## CsMg3ZnPAs2 (Pmm2), -0.5% biaxial strain in the (010) plane
GAM results
calculated lowest direct bandgap: 1.119 eV

## tetragonal intermetallic Ta2Pt (I4/mmm)
EAM (force field) results
remark: doubtful: it relaxed to a cell whose proportions differ from the given one's by over 8%
cell volume per atom: 16.8 Å³ per atom

## KAlSe2 (I4/mcm)
PET-MAD-S 1.6 (machine-learned potential) results
formation energy: -1.34 eV per atom

## α-Mg2O7V2 (P2_1/c), uniaxially strained by -3% along [010], zero transverse strain
PET-OMAD-S (machine-learned potential) results
remark: without LO-TO splitting
maximum zone-center phonon frequency (no LO-TO splitting): 996 1/cm